Calculated properties

Compound	System	Theory	Remark	Specific resistance of one spin channel alone (spin up) [fΩ m²]	Specific resistance of one spin channel alone (spin down) [fΩ m²]
manganese at a Σ3 (112)[1-10] symmetrical tilt grain boundary in face-centered cubic rhodium	on Rh sites, solute coverage 1.41 atoms/nm²	LDA + Landauer transport	the same calculation in r2SCAN missed its lab check on pure metals' clean boundaries; the solute hardly binds there; the solute's site lies off the boundary plane; what a magnetic solute adds depends strongly on the functional; may not be converged	0.791	0.895